DFT results

At the DFT (r2SCAN) level, a (0001) slab of elemental iron in R-3m, #166 (thickness t = 19.3 Å) shows a surface energy of 2.95 J/m². As measured, Fe (Im-3m) has a mean surface energy of 2.1 J/m² (generally measured just below the melting point).
According to DFT-PBEsol, a neutral vacant gallium site (Va_Ga) (14-fold site) in Ir3PtGa4 intermetallic in P4/mmm, #123 (32-atom host supercell) has a density of states within about 0.4 eV of the Fermi level of 0.312 states/eV per atom.
According to hybrid DFT (HSE06), PtNi2B (platinum nickel boride) in Cmcm, #63 has a density of states within about 0.2 eV of the Fermi level of 0.310 states/eV per atom.
According to DFT (r2SCAN), Au7Ag3 in C2/m has a density of states within about 0.4 eV of the Fermi level of 0.257 states/eV per atom.